Simulation summary

triclinic Ba₇Ca₈Zn(O₂)₁₆ (#1) was studied in PBE0, where its total magnetic moment per atom equals 0.00 μB/atom. trigonal bismuth monotelluride (#164) was studied in r2SCAN+D4, where its total magnetic moment per atom equals 0.00 μB/atom. CdI2-type SiS2 (P-3m1) was studied in HSE06+D3, where its total magnetic moment per atom equals 0.00 μB/atom. MnTa3S6 (Cmc21) was studied in r2SCAN+rVV10, where its total magnetic moment per atom equals 0.00 μB/atom. tetragonal magnesium mercury zinc selenide (Mg₂HgZn₂Se₅) (#119) was studied in r2SCAN+rVV10, where its total magnetic moment per atom equals 0.00 μB/atom. triclinic Ca₅Lu₅Co₂Ni₁₄GaSi₃ (#2) was studied in r2SCAN (remark: the magnetic order is undecided), where its total magnetic moment per atom equals 0.00 μB/atom. monoclinic platinum tungsten fluoride (PtW₇F₄₈) (#6) was studied in r2SCAN+rVV10 (remark: the magnetic order is undecided), where its total magnetic moment per atom equals 0.04 μB/atom. Within HSE06+D3, rhombohedral cadmium indium selenide (#166) is found to have a total magnetic moment per atom of 0.00 μB/atom.